With r²SCAN, we obtain for Pb2SSe (R-3m, #166) (+1% (0001) biaxial strain) a lowest zone-centre optic mode frequency (negative when imaginary) of 12.98 1/cm.

Calculations on a sheet of GaS (+2.4% biaxial strain in its plane) with GGA-PBE yield a lowest zone-centre optic mode frequency (negative when imaginary) of 68.61 1/cm.

Calculations on Ti2PdNiSi4 (Pm, #6) with PET-OMat-S (machine-learned potential) yield a lowest zone-centre optic mode frequency (negative when imaginary) of 87.49 1/cm.

With PET-MAD-S 1.6 (machine-learned potential), we obtain for HfZrN2 (P4/nmm, #129) a lowest zone-centre optic mode frequency (negative when imaginary) of 92.16 1/cm.